First-principles data

With r2SCAN+rVV10, we obtain for a free-standing (011) film of 8 cation layers cut from non-polar orthorhombic (Pbcn) HfO2 (indexed on a 4.9 × 5.7 × 5.2 Å cell, with 2 H2O taken up on each face per 38 Å² cell) (remark: not checked against measurements; sensitive to the arrangement of H) an average bond length of OH bonded to 2 cations on the surface with the higher vacuum level of 2.11 angstrom and an average Bader charge of OH bridging 2 cations on the termination with the higher vacuum level of -0.68 e. Calculations on interstitial Mg in amorphous TaB₂ (largest-void insertion with ionic relaxation, mean of the per-site values) with RPBE on r2SCAN geometries (remark: the same calculation in r2SCAN missed its lab check; a learned potential made the glass; other atoms move most in some hops; some hops don't start from their lowest state; single hops understate the barrier to diffusion) yield a minimum migration energy for one hop of 1.74 eV and an insertion energy at the transition state of the easiest hop, with respect to bulk Mg of 3.11 eV. Calculations on an O atom (bonded to 2 Ga and 1 Zn; 2.77 Å from the defect) at an O vacancy holding two H (charge 0; as two H on metals; the missing O was bonded to 2 Ga and 1 Zn; nearest metals Ga at 2.0 Å, Zn at 2.0 Å, Ga at 2.3 Å, Ga at 3.2 Å and Ga at 3.2 Å) in amorphous Ga-Zn-O with Ga:Zn = 2:1 with LAK on r2SCAN geometries (remark: such values missed their lab check; a learned potential made the glass) yield a nuclear quadrupole coupling constant C_Q of ¹⁷O of 5.44 MHz. With LAK on r2SCAN geometries, we obtain for a Ga atom (with a share of the trapped electrons; neighbours O at 1.86, 1.87, 2.03 and 2.28 Å; nearest metal Ga at 2.40 Å; 3.0 Å from the defect) at interstitial H (charge -1; as a hydroxyl; nearest metals Ga at 2.3 Å, Ga at 2.3 Å, Ga at 2.4 Å, Ga at 2.5 Å and Ga at 2.9 Å) in am-Ga₂O₃ (remark: such values missed their lab check; a learned potential made the glass; metals trap two of the electrons; includes a lasting rearrangement of the glass; the sign means little, as η is near 1) a ⁷¹Ga quadrupolar coupling constant C_Q of 29.4 MHz and a ηQ of 0.92. Calculations on In-substituted AlN (P63mc, Al-site dopant fraction 2.78%, dopant concentration 1.3×10²¹ cm⁻³) (periodically repeated neutral dopants, lattice constants fixed at the undoped r2SCAN values, no SOC) with HSE06 on r2SCAN geometries (remark: not checked against measurements) yield a conduction band velocity normalized to the undoped band's at the level one electron per dopant would reach (corrected for the dopant array's band folding) of 0.91, an unfolded conduction band (CB) weight at the Fermi level for an electron density equal to the dopant density of 66 %, a relative In weight in conduction-band states at the one-electron-per-dopant filling level of 19 % and a projected weight of the undoped conduction band on the atom to be replaced, at the level one electron per dopant would reach of 2.0 %. Calculations on the aqueous cleavage of the Mo-O bond of MoO2(OH)-OMoO2OH (a cluster model of MoO3) by HF2⁻ (6 further explicit waters, etchant at 1 mol/L, a path on which the metal first binds the new group) with B3LYP-D4/C-PCM (remark: this method missed its lab check; the metal has fewer neighbors than in many solids, so may react far more easily than its film; the metal may hold too few waters; ωB97M-V's barriers on metals are below measured ones; forms with a further bridge, which can be much lower, were left out) yield a G(top) − G(bottom) at 25 °C for the two points that set the ωB97M-V barrier of 43.7 kJ mol⁻¹. Calculations on substitutional Hf on the Al site adjacent to substitutional Hf on the Al site in alpha-Al₂O₃ (lowest-energy structure taken separately for each charge) with HSE06 hybrid DFT (remark: the supercell may bias an open shell's anisotropy; not checked against measurements) yield an algebraically smallest eigenvalue of Pij, the elastic dipole tensor, in the +1 charge state with EF at the valence-band edge (positive if the crystal expands) of 31.6 eV, a middle principal elastic dipole moment at charge +1, Fermi level at VBM (sign convention: positive expands the crystal) of 35.5 eV and a maximum eigenvalue of the elastic dipole tensor Pij for q = +1 and EF = E_VBM (positive = expansive) of 35.5 eV. With rev-vdW-DF2, we obtain for an ordered monolayer of the thiol C6H5F9S (R-SH → RS* + H*, R = 1H,1H,2H,2H-perfluorohexyl, H* on a surface anion) on clean GaN(101̄0) (molecules packed at 2.03 per nm², 1 to a cell) (remark: this kind of calculation missed its lab check; such changes were mostly too negative) a ΔΦ (vacuum level shift, no band bending) of 0.62 eV.